{"compound": "C5H10F6N2O4Se2", "space_group": "P21/c", "method": "rVV10", "lowest ω_opt(Γ) (< 0 if imaginary) [cm⁻¹]": 15.12}